{"compound": "IrCoTi2Zr2Si4", "space_group": "C222, #21", "method": "r2SCAN meta-GGA", "density [g/cm^3]": 6.798, "nearest-neighbor distance averaged over all atoms [angstrom]": 2.476, "cell parameter a [angstrom]": 5.431, "lattice constant b [angstrom]": 10.63, "cell parameter along the c axis [angstrom]": 5.427, "Ti-site bond length averaged over the 8 nearest neighbours [angstrom]": 2.579}
{"compound": "Pt4Zr3As4", "space_group": "I-42m, #121", "method": "r2SCAN meta-GGA", "density [g/cm^3]": 9.815, "nearest-neighbor distance averaged over all atoms [angstrom]": 2.627, "cell parameter a [angstrom]": 6.163, "cell parameter along the c axis [angstrom]": 12.06, "average distance from the As site to its first coordination shell [angstrom]": 2.784}
{"compound": "Au7Mn", "space_group": "I4/mmm, #139", "method": "GGA-PBEsol", "density [g/cm^3]": 17.75, "nearest-neighbor distance averaged over all atoms [angstrom]": 2.868, "cell parameter a [angstrom]": 5.768, "cell parameter along the c axis [angstrom]": 8.065, "Au-site bond length averaged over the 12 nearest neighbours [angstrom]": 2.873}
{"compound": "HfTiZr2N4", "space_group": "I4/mmm, #139", "method": "GGA-PBEsol", "density [g/cm^3]": 8.639, "nearest-neighbor distance averaged over all atoms [angstrom]": 2.229, "cell parameter a [angstrom]": 4.474, "cell parameter along the c axis [angstrom]": 8.929, "Hf-site bond length averaged over the 6 nearest neighbours [angstrom]": 2.239}
{"compound": "NbRb2SeBr3Cl2", "space_group": "Fmm2, #42", "method": "r2SCAN meta-GGA", "density [g/cm^3]": 3.787, "nearest-neighbor distance averaged over all atoms [angstrom]": 2.749, "cell parameter a [angstrom]": 10.18, "lattice constant b [angstrom]": 10.47, "cell parameter along the c axis [angstrom]": 10.75, "⟨dNN⟩ for Cl [angstrom]": 2.399}
{"compound": "PdMoNb2", "space_group": "P4/mmm, #123", "method": "r2SCAN meta-GGA", "density [g/cm^3]": 9.665, "nearest-neighbor distance averaged over all atoms [angstrom]": 2.767, "cell parameter a [angstrom]": 3.254, "cell parameter along the c axis [angstrom]": 6.298, "Nb-site bond length averaged over the 14 nearest neighbours [angstrom]": 2.973}
{"compound": "SrRaF2", "space_group": "R-3m, #166", "method": "r2SCAN meta-GGA", "density [g/cm^3]": 4.825, "nearest-neighbor distance averaged over all atoms [angstrom]": 2.517, "cell parameter a [angstrom]": 4.580, "cell parameter along the c axis [angstrom]": 19.98, "Ra-site bond length averaged over the 6 nearest neighbours [angstrom]": 2.795}
{"compound": "ZnAuCuGeTe4", "space_group": "I-4, #82", "method": "r2SCAN meta-GGA", "density [g/cm^3]": 6.605, "nearest-neighbor distance averaged over all atoms [angstrom]": 2.617, "cell parameter a [angstrom]": 6.105, "cell parameter along the c axis [angstrom]": 12.26, "Te-site bond length averaged over the 4 nearest neighbours [angstrom]": 2.648}
{"compound": "Y2ZnNi3", "space_group": "R-3m", "method": "r2SCAN meta-GGA", "density [g/cm^3]": 7.277, "nearest-neighbor distance averaged over all atoms [angstrom]": 2.663, "cell parameter a [angstrom]": 5.225, "cell parameter along the c axis [angstrom]": 12.14, "Zn-site bond length averaged over the 6 nearest neighbours [angstrom]": 2.524}
{"compound": "Cu6SiO8", "space_group": "F-43m", "method": "r2SCAN meta-GGA", "density [g/cm^3]": 4.163, "nearest-neighbor distance averaged over all atoms [angstrom]": 1.816, "cell parameter a [angstrom]": 9.500, "Cu-site bond length averaged over the 2 nearest neighbours [angstrom]": 1.907}
{"compound": "In4PTe3", "space_group": "Pm-3m, #221", "method": "r2SCAN meta-GGA", "density [g/cm^3]": 6.502, "nearest-neighbor distance averaged over all atoms [angstrom]": 3.032, "cell parameter a [angstrom]": 6.064, "average distance d_avg from Te to the 6 nearest atoms [angstrom]": 3.032, "average distance d_avg from P to the 6 nearest atoms [angstrom]": 3.032}
{"compound": "ZnAuAgGeTe4", "space_group": "I-4, #82", "method": "r2SCAN meta-GGA", "density [g/cm^3]": 6.546, "nearest-neighbor distance averaged over all atoms [angstrom]": 2.668, "cell parameter a [angstrom]": 6.308, "cell parameter along the c axis [angstrom]": 12.15, "Zn-site bond length averaged over the 4 nearest neighbours [angstrom]": 2.650}
{"compound": "Ta2MoLi", "space_group": "P4/mmm", "method": "r2SCAN meta-GGA", "density [g/cm^3]": 12.00, "nearest-neighbor distance averaged over all atoms [angstrom]": 2.753, "cell parameter a [angstrom]": 3.250, "cell parameter along the c axis [angstrom]": 6.089, "Li-site bond length averaged over the 14 nearest neighbours [angstrom]": 2.943}
{"compound": "GaInIr2Ca4N2", "space_group": "I4/mmm, #139", "method": "r2SCAN meta-GGA", "density [g/cm^3]": 6.487, "nearest-neighbor distance averaged over all atoms [angstrom]": 2.402, "cell parameter a [angstrom]": 7.143, "cell parameter along the c axis [angstrom]": 7.598, "average distance d_avg from In to the 8 nearest atoms [angstrom]": 3.160, "average distance d_avg from Ga to the 8 nearest atoms [angstrom]": 3.160}
{"compound": "In3AlPd2", "space_group": "Pn-3m, #224", "method": "r2SCAN meta-GGA", "density [g/cm^3]": 7.774, "nearest-neighbor distance averaged over all atoms [angstrom]": 2.726, "cell parameter a [angstrom]": 6.296, "average distance d_avg from Al to the 4 nearest atoms [angstrom]": 2.726, "average distance d_avg from In to the 4 nearest atoms [angstrom]": 2.726}
{"compound": "TlSrNaCl6", "space_group": "P312, #149", "method": "r2SCAN meta-GGA", "density [g/cm^3]": 3.335, "nearest-neighbor distance averaged over all atoms [angstrom]": 2.680, "cell parameter a [angstrom]": 7.025, "cell parameter along the c axis [angstrom]": 6.148, "Na-site bond length averaged over the 6 nearest neighbours [angstrom]": 2.892}
{"compound": "Ag3ScY2", "space_group": "P4/mmm, #123", "method": "r2SCAN meta-GGA", "density [g/cm^3]": 6.729, "nearest-neighbor distance averaged over all atoms [angstrom]": 3.043, "cell parameter a [angstrom]": 3.554, "cell parameter along the c axis [angstrom]": 10.67, "average distance from the Ag site to its first coordination shell [angstrom]": 3.228}
{"compound": "YGe2", "space_group": "I4/mmm", "method": "GGA-PBEsol", "density [g/cm^3]": 5.834, "nearest-neighbor distance averaged over all atoms [angstrom]": 2.524, "cell parameter a [angstrom]": 4.068, "cell parameter along the c axis [angstrom]": 8.056, "average distance from the Ge site to its first coordination shell [angstrom]": 2.363}
{"compound": "InSb3STeSe4", "space_group": "Cm", "method": "r2SCAN+D3(BJ)", "density [g/cm^3]": 5.707, "nearest-neighbor distance averaged over all atoms [angstrom]": 2.699, "cell parameter a [angstrom]": 19.59, "lattice constant b [angstrom]": 4.016, "cell parameter along the c axis [angstrom]": 7.113, "lattice parameter β (conventional cell) [degrees]": 96.58}
{"compound": "Y2Hf2O7 (yttrium hafnate)", "space_group": "C2/m, #12", "method": "HSE06 hybrid DFT", "density [g/cm^3]": 6.030, "nearest-neighbor distance averaged over all atoms [angstrom]": 2.013, "cell parameter a [angstrom]": 6.855, "lattice constant b [angstrom]": 9.520, "cell parameter along the c axis [angstrom]": 5.546, "lattice parameter β (conventional cell) [degrees]": 100.2}
{"compound": "PtRh2Mo3", "space_group": "P-6m2, #187", "method": "r2SCAN meta-GGA", "density [g/cm^3]": 12.91, "nearest-neighbor distance averaged over all atoms [angstrom]": 2.722, "cell parameter a [angstrom]": 2.770, "cell parameter along the c axis [angstrom]": 13.33, "Pt-site bond length averaged over the 12 nearest neighbours [angstrom]": 2.776}
{"compound": "RbSbTe2", "space_group": "R3m", "method": "r2SCAN meta-GGA", "density [g/cm^3]": 5.074, "nearest-neighbor distance averaged over all atoms [angstrom]": 3.249, "cell parameter a [angstrom]": 4.500, "cell parameter along the c axis [angstrom]": 25.88, "Rb-site bond length averaged over the 6 nearest neighbours [angstrom]": 3.680}
{"compound": "Ga2InSbAs2", "space_group": "Imm2, #44", "method": "r2SCAN meta-GGA", "density [g/cm^3]": 5.470, "nearest-neighbor distance averaged over all atoms [angstrom]": 2.543, "cell parameter a [angstrom]": 4.204, "lattice constant b [angstrom]": 4.228, "cell parameter along the c axis [angstrom]": 17.96, "Sb-site bond length averaged over the 4 nearest neighbours [angstrom]": 2.694}
{"compound": "CaSr3O4", "space_group": "P-43m, #215", "method": "r2SCAN meta-GGA", "density [g/cm^3]": 3.683, "nearest-neighbor distance averaged over all atoms [angstrom]": 2.332, "cell parameter a [angstrom]": 5.489, "average distance d_avg from Ca to the 4 nearest atoms [angstrom]": 2.285, "average distance d_avg from Sr to the 4 nearest atoms [angstrom]": 2.409}